Compound, Space group, System, Theory, Remark, Result
alpha-quartz SiO2, "P3_221, trigonal", "point defect C(O), overall spin moment 1 μB when the defect charge is +1, 2 μB when it is 0, metastable arrangement when it is 0", HSE06, one charge is never the lowest (negative U); one vibration describes it poorly; from an extrapolated curve; such values missed their lab check, "S (q = 0, from the q = +1 geometry) 160"
monoclinic HfO2, "P2_1/c, monoclinic", "point defect Mg(Hf), total spin moment of 0 μB in the 0 charge state and 1 μB in the -1 charge state", HSE06, one charge is never the lowest (negative U); one vibration describes it poorly; from an extrapolated curve; such values missed their lab check, "S (q = 0, from the q = -1 geometry) 32"